Computed values

Compound & Space group & Case & Method & Remark & Result \\
\hline
AlIn5N5As & P1 & cadmium atom occupying an indium lattice site (Cd_In) (site 3 of 5), 1 of 10 replaced & r²SCAN+D3(BJ) & - & electronic density of states near the Fermi level (within about 0.4 eV) 0.056 states/eV per atom \\
SnRh3Sr2 & R-3m & - & LDA & - & electronic density of states near the Fermi level (within about 0.4 eV) 0.625 states/eV per atom \\
La8AgCu2 & C2/m & - & HSE06 & - & electronic density of states near the Fermi level (within about 0.4 eV) 0.827 states/eV per atom \\
RuHfPb2O6 & I4/m & neutral missing lead atom (V_Pb), 30-atom supercell & PBEsol & - & electronic density of states near the Fermi level (within about 0.4 eV) 0.301 states/eV per atom; spin polarization near the Fermi level -3.97 %; net μ_spin per cell 7.762 μ_B; largest local magnetic moment (spin contribution) 1.425 μ_B \\
CuPt3La4 & Pmm2 & palladium atom occupying a platinum lattice site (Pd_Pt) (site 3 of 3), 1 of 12 replaced & BEEF-vdW & - & electronic density of states near the Fermi level (within about 0.4 eV) 0.844 states/eV per atom \\
Pd3Ba2As3 & Immm & strontium atom occupying a barium lattice site (Sr_Ba) (next to 8 As and 6 Pd), 1 of 8 replaced & EV93 & - & electronic density of states near the Fermi level (within about 0.4 eV) 0.360 states/eV per atom \\
GaCu2Pt9 & P4/mmm & neutral missing copper atom (V_Cu), 48-atom supercell & optPBE-vdW & - & electronic density of states near the Fermi level (within about 0.4 eV) 0.819 states/eV per atom \\
CaRh2GaSi & P4/nmm & Tl substituting for Ga, 1 in 6 & r2SCAN & - & electronic density of states near the Fermi level (within about 0.4 eV) 0.358 states/eV per atom \\
Nb2Cu3O8 & P-1 & tantalum atom occupying a copper lattice site (Ta_Cu) (site 1 of 2), 1 of 6 replaced & PBEsol & not the ground state & electronic density of states near the Fermi level (within about 0.4 eV) 0.234 states/eV per atom; spin polarization near the Fermi level -33.85 %; net μ_spin per cell 1.946 μ_B; largest local magnetic moment (spin contribution) 0.505 μ_B \\
VHfS4 & P-3m1 & neutral vanadium on the hafnium site, 36-atom supercell & r²SCAN+D3(BJ) & - & electronic density of states near the Fermi level (within about 0.4 eV) 0.472 states/eV per atom; spin polarization near the Fermi level 88.93 %; net μ_spin per cell 7.141 μ_B; largest local magnetic moment (spin contribution) 1.362 μ_B \\
NbWMo2 & P4/mmm & neutral Mo-on-Nb antisite, 32-atom cell & r²SCAN+SOC & - & electronic density of states near the Fermi level (within about 0.4 eV) 0.460 states/eV per atom \\
MgAg3Ga3 & R-3 & - & PBEsol & - & electronic density of states near the Fermi level (within about 0.4 eV) 0.240 states/eV per atom \\